DFT results

## an O vacancy near the interface of SiO2 on Si(001) (model 3), 0.9 Å into the Si from interface 1, total charge 0, reaction: Si-Si + H2O → Si-OH + H-Si
HSE06 results
remark: one path at one site in one model; the bonds that change differ from those named; the reactants have a lower arrangement; not checked against measurements
EIS relative to neutral site + H2O(g): 0.12 eV

## reaction Al(CH3)2Cl* → Al(CH3)Cl* + CH3* on Al/Sc-terminated Al3Sc(111) precovered with 2.5 (MeCp) per nm², 2.03 nm² surface supercell
optB88-vdW//rev-vdW-DF2 results
remark: the same calculation in rev-vdW-DF2 missed its lab check on clean surfaces' barriers; the surface itself rearranges; the layer rearranges into a higher form than its reference, and a lower one may exist; may include a further rebuilding of the surface; the clean surface's cell may differ in width
transition-state energy relative to that on the clean surface, both referenced to the gas phase: 0.60 eV

## cubic calcium difluoride, In hopping between interstitial positions, path: the lowest for long-range travel, charge +1
HSE06 results
remark: depends on the cell's size; a rival form or path lies close; not checked against measurements
lowest eigenvalue of the saddle-point elastic dipole tensor relative to the orientation-averaged ground state (positive for lattice expansion): -6.1 eV
intermediate principal component of the activation elastic dipole, saddle point minus orientation-averaged ground state (positive if it expands the crystal): -2.9 eV
largest principal value of the saddle-point elastic dipole tensor relative to the orientationally averaged ground-state dipole tensor (positive for lattice expansion): 9.6 eV

## hafnium zirconate in Pc, Ta substitutional on Hf, polar orthorhombic phase, Hf and Zr in alternate (001) planes, charge -1, spin 1, about C1 symmetry, nucleus: Hf with 7 O at 2.05 to 2.27 Å, 3.53 Å from the atom with the most spin
HSE06 results
remark: hardly checked against measurements for such a metal; the isotropic part lacks core polarization
¹⁷⁷Hf isotropic hyperfine parameter a_iso: 5.86 MHz
¹⁷⁷Hf dipolar HFC A_dip (A∥ = A_iso + 2A_dip): 0.24 MHz